LiV8O12 (space group Cc, #9)
functional: r2SCAN+U
mean atomic volume: 10.6 Å^3/atom

CuAuSe (space group C222, #21)
functional: r2SCAN+rVV10
mean atomic volume: 20.7 Å^3/atom

BiSc3O6 (space group P21/c, #14)
functional: r2SCAN+rVV10
mean atomic volume: 12.6 Å^3/atom

In3C2F (space group Pnma, #62)
functional: r2SCAN
mean atomic volume: 22.2 Å^3/atom